Simulation summary

With DFT-r2SCAN, we obtain for CePt6Th (P4/mmm) a resistivity × MFP, worst axis of 44.4 ×10⁻¹⁶ Ω m².
With r2SCAN+rVV10, we obtain for AuBi2Y6 (P-62m) a resistivity × MFP, worst axis of 75.4 ×10⁻¹⁶ Ω m² and a spin polarization P of the electric current of 74 %.
With DFT-r2SCAN, we obtain for CrMn4V5 (P4/mmm) a resistivity × MFP, worst axis of 22.7 ×10⁻¹⁶ Ω m² and a spin polarization P of the electric current of -13 %.
Calculations on Cu2FeO4 (I41/amd) with r2SCAN+U yield a resistivity × MFP, worst axis of 647 ×10⁻¹⁶ Ω m² and a spin polarization P of the electric current of -100 %.
Calculations on MgP3Pt7Sr2 (I-4m2) with DFT-r2SCAN yield a resistivity × MFP, worst axis of 105 ×10⁻¹⁶ Ω m².
With DFT-r2SCAN, we obtain for BaNi2Al5 (Immm) a resistivity × MFP, worst axis of 24.9 ×10⁻¹⁶ Ω m².
With DFT-r2SCAN, we obtain for Al4Cu3La2Pd (P-4m2) a resistivity × MFP, worst axis of 19.6 ×10⁻¹⁶ Ω m².
With DFT-r2SCAN, we obtain for Hf6InSb2 (P-62m) a resistivity × MFP, worst axis of 86.7 ×10⁻¹⁶ Ω m².
With r2SCAN+U, we obtain for BiNiO6Te (P-31c) a resistivity × MFP, worst axis of 99.7 ×10⁻¹⁶ Ω m² and a spin polarization P of the electric current of 100 %.
Calculations on FeMnP2Y (I-4m2) with DFT-r2SCAN yield a resistivity × MFP, worst axis of 41.2 ×10⁻¹⁶ Ω m².
With DFT-r2SCAN, we obtain for Ag3CuSr2 (Fmmm) a resistivity × MFP, worst axis of 24.6 ×10⁻¹⁶ Ω m².
Calculations on ordered LiMg1.5Cd0.5Au (P-4m2) with DFT-r2SCAN yield a resistivity × MFP, worst axis of 12.7 ×10⁻¹⁶ Ω m².
Calculations on Ba3In3Ir (C2/m) with DFT-r2SCAN yield a resistivity × MFP, worst axis of 83.0 ×10⁻¹⁶ Ω m².
Calculations on AuPdTe4 (C2/m) with r2SCAN+rVV10 yield a resistivity × MFP, worst axis of 26.9 ×10⁻¹⁶ Ω m².
With DFT-r2SCAN, we obtain for CoIr2Ni (C2/m) a resistivity × MFP, worst axis of 7.14 ×10⁻¹⁶ Ω m² and a spin polarization P of the electric current of 17 %.
With DFT-r2SCAN, we obtain for C3Nb4Y2Zn3 (C2/c) a resistivity × MFP, worst axis of 39.9 ×10⁻¹⁶ Ω m².